Simulation summary

HSE06@PBE predicts that a nanosheet of ordered W0.5Mo0.5O3 in Pmc2_1, No. 26 (1 layer thick) has a computed direct band gap of 3.780 eV.
DFT-LDA predicts that Bi2Sb2S3TeSe2 in Cm has a cell volume per atom of 25.8 A^3/atom.
HSE06@PBE gives the (11-20) surface of NaLaO2 in R-3m (7.2 Å film) a computed bandgap of 3.75 eV.
HSE06@PBE predicts that Mg2PCl (11-20) in P3m1, No. 156 (11.9 Å thick film) has an ionization potential of 5.50 eV.
GGA-PBE predicts that NiAs2O6 (11-20) in P-31m, No. 162 (4.9 Å thick film) has a largest atomic spin magnetic moment of 1.551 Bohr magnetons.
SevenNet-l3i5 (machine-learned potential) predicts that MgZnO2 in P3m1 has an elastic constant C44 of 42.38 GPa, a Hill-averaged Poisson ratio of 0.341, a v_L (polycrystal) of 6.573 km s⁻¹, a transverse wave speed c_T in a polycrystalline solid of 3.230 km s⁻¹ and a Debye characteristic temperature from elastic data of 467.4 K.
PBE+D3(BJ) gives a sheet of In2Te5 in Cmc21 (2 layers) an E_vac − E_CBM of 4.06 eV.
GGA-PBEsol gives neutral V_{Sb} in GST-124 in R-3m, No. 166 (pure-element reservoirs, 28-atom supercell) a defect formation energy of 0.67 eV.